Computed values

We ran optB86b-vdW on r²SCAN geometries on Be on Ti's site in RuTi (space group Pm-3m) (rich limits set by the pure elements or spontaneous vacancies, ignoring other compounds) (remark: not checked against measurements; may not be converged with the cell's size) and found that its Be impurity formation energy in the Ru-rich limit, referenced to bulk Be is -0.67 eV and its Be impurity formation energy in the Ti-rich limit, referenced to bulk Be is 0.85 eV.
When one HF molecule in BSG (Si30B8O72, B:Si = 4:15) (at one cell's lowest site, centred 2.59 Å from the nearest atom of the undisturbed glass, closest contact H to O 1.69 Å) is calculated with rev-vdW-DF2 on r²SCAN+rVV10 geometries (remark: not checked against measurements; the glass is a bond-switching model), the E_sol (vs. free gas, < 0 if bound) is -0.48 eV.